We ran HSE06 on a neutral nickel vacancy (next to 1 Pt and 7 Si) in PtNi3Si5 [P3m1, no. 156] (36-site supercell) and found that its density of electronic states g(E) within roughly 0.4 eV on either side of the Fermi level is 0.250 states/eV per atom.
When Ba3Ge2Si2 [Immm] is calculated with PBEsol, the density of electronic states g(E) within roughly 0.4 eV on either side of the Fermi level is 0.560 states/eV per atom.
We ran HSE12s on HfPtPd2 [Cmcm, no. 63] and found that its density of electronic states g(E) within roughly 0.2 eV on either side of the Fermi level is 0.238 states/eV per atom.
We ran PBEsol on Zr2N [P-3m1, no. 164] and found that its density of electronic states g(E) within roughly 0.4 eV on either side of the Fermi level is 0.801 states/eV per atom.
We ran HSE06+D3(BJ) on Bi substituting for S (site 2 of 2) in Hf2TaS4Se2 [P-3m1] (1 in 16) and found that its density of electronic states g(E) within roughly 0.4 eV on either side of the Fermi level is 0.235 states/eV per atom.
When a (110) slab of Zr5RuCo4 [P4/mmm, no. 123] (4.5-Å-thick slab) is calculated with PBEsol+DMFT, the largest long-lived d-shell local moment in the paramagnetic state is 0.168 Bohr magnetons, the max. instantaneous d moment is 1.502 Bohr magnetons and the quasiparticle mass enhancement 1/Z is 1.186.
We ran r2SCAN+D3(BJ) on a neutral chromium vacancy in CrTe2I [C2/m, no. 12] (24-site supercell) (remark: doubtful) and found that its mean outward displacement of first-shell atoms from the defect site is -0.007 angstrom and its largest displacement of a host atom is 0.361 angstrom.
When a (100) slab of iridium monoboride [Cmcm, no. 63] (8.1-Å-thick slab) is calculated with PBEsol, the density of electronic states g(E) within roughly 0.2 eV on either side of the Fermi level is 0.372 states/eV per atom.
We ran r2SCAN on a (100) slab of CrRu2 [Pnma, no. 62] (7.7-Å-thick slab) and found that its nearest-neighbor distance averaged over all atoms is 2.441 angstrom, its vertical distance between the film's topmost and bottommost nuclei is 6.994 angstrom and its shortest interatomic distance is 2.343 angstrom.
We ran PET-OMAD-S (machine-learned potential) on HfTa3Si2 [Fmm2, no. 42] and found that its E_form is -0.65 eV/atom.
We ran BEEF-vdW on a (100) slab of CdHg4S2Se3 [Imm2, no. 44] (4.3-Å-thick slab) (remark: doubtful: it includes the strain energy of another functional's geometry) and found that its surface energy σ is 0.18 J m⁻².
When a (11-20) slab of rubidium hexafluorobromate [R-3m, no. 166] (11.7-Å-thick slab) is calculated with HSE06, the E_vac − E_VBM is 8.92 eV.
We ran PET-OMat-S (machine-learned potential) on a neutral hydrogen vacancy (site 2 of 2) in Na5H4F [R-3m, no. 166] (pure-element reservoirs, 40-atom supercell) and found that its defect formation energy is 1.17 eV.
We ran r2SCAN on lutetium pyrogermanate [C2/m, no. 12] and found that its mean bond length at the Lu site for 6-fold coordination is 2.233 angstrom.
We ran PBEsol on a (001) slab of Ca2Pd2Au3 [C2/m, no. 12] (12.8-Å-thick slab) and found that its surface energy σ is 1.24 J m⁻².
When a (110) slab of TiVCoAl [F-43m, no. 216] (4.2-Å-thick slab) is calculated with r2SCAN+rVV10, the magnetic moment is 1.00 Bohr magnetons per atom.
When SrCaAg2 [P4/mmm, no. 123] is calculated with r2SCAN+D3(BJ)-ATM, the density of electronic states g(E) within roughly 0.2 eV on either side of the Fermi level is 0.733 states/eV per atom and the mean Fermi speed is 5.163 10⁵ m/s.
We ran PBEsol on AlIn3Ga4P6Sb2 [Pm, no. 6] and found that its mean atomic volume is 24.1 Å^3/atom.
We ran MACE-MPA-0 (machine-learned potential) on a neutral molybdenum vacancy (site 4 of 4) in TaWMo4P6 [P1, no. 1] (pure-element reservoirs, 36-atom supercell) and found that its defect formation energy is 2.00 eV.
We ran HSEsol on a (110) slab of Mg2Nb2O7 [C2/m, no. 12] (15.5-Å-thick slab) and found that its electron affinity (EA) is 3.75 eV.
When a gallium-for-tin substitution in Sc5Sn3 [P6_3/mcm, no. 193] (on 1 of 12 sublattice sites) is calculated with r2SCAN+SOC (remark: doubtful: it includes the strain energy of another functional's geometry), the energy of substitution is 0.37 eV.
We ran optB88-vdW on a magnesium-for-hafnium substitution in Hf2Ge [I4/mcm, no. 140] (on 1 of 16 sublattice sites) (remark: doubtful: it includes the strain energy of another functional's geometry) and found that its energy of substitution is 1.80 eV.
We ran HSE06 on a phosphorus-for-oxygen substitution (site 2 of 4) in monocalcium aluminate [P2_1/m, no. 11] (3.12% P substitution) and found that its theoretical widest gap in the density of states around E_F is 2.230 eV, its theoretical energy of the lowest unoccupied state relative to the highest occupied state is 2.172 eV, its total magnetic moment per cell is 1 Bohr magnetons and its largest on-site spin moment is 0.352 Bohr magnetons.
We ran vdW-DF3-opt1 on the (11-20) surface of TaCu2 [P6/mmm] (6.3 Å film) and found that its work function Φ is 5.17 eV.
When the (110) surface of CoPt2Pd2 [I4/mmm] (7.6 Å film) is calculated with r2SCAN, the density of electronic states g(E) within roughly 0.2 eV on either side of the Fermi level is 1.011 states/eV per atom, the spin polarization near the Fermi level is -30.31 % and the largest on-site spin moment is 2.322 Bohr magnetons.
When a (110) slab of Mg3Zn2Sn [P4/mmm, no. 123] (11.7-Å-thick slab) is calculated with r2SCAN+SOC, the density of electronic states g(E) within roughly 0.2 eV on either side of the Fermi level is 0.364 states/eV per atom.
When a neutral niobium vacancy (next to 1 C and 5 N) in Ti5Nb3C2N6 [Pm, no. 6] (32-site supercell) is calculated with PBEsol+DMFT, the largest long-lived d-shell local moment in the paramagnetic state is 0.126 Bohr magnetons and the max. instantaneous d moment is 1.633 Bohr magnetons.
When a (100) slab of Hf2AlSi2 [Immm, no. 71] (3.8-Å-thick slab) is calculated with PET-OMat-S (machine-learned potential) (remark: doubtful: the cells may differ in a second way, such as a distortion that only some of them made, so their differences needn't come from the stated change), the surface energy σ is 1.71 J m⁻².
We ran r2SCANh+SOC on a mercury-for-zinc substitution in Sr2ZnO3 [Pnma, no. 62] (on 1 of 8 sublattice sites) and found that its theoretical widest gap in the density of states around E_F is 3.485 eV and its theoretical energy of the lowest unoccupied state relative to the highest occupied state is 3.485 eV.
We ran PBEsol on IrNi2RuCu2 [C2/m, no. 12] and found that its mean bond length at the Ni site for 12-fold coordination is 2.559 angstrom and its mean bond length at the Ru site for 12-fold coordination is 2.569 angstrom.
When an ultrathin sheet of astatine [Cmce, no. 64] (thickness 1 layer) is calculated with rVV10, the electron affinity (EA) is 5.17 eV.
We ran MS0 on neutral bismuth on the selenium site in bismuth selenide [R-3c, no. 167] (30-atom cell, Se-rich growth conditions) (remark: doubtful: it includes the strain energy of another functional's geometry) and found that its defect formation energy is 2.48 eV.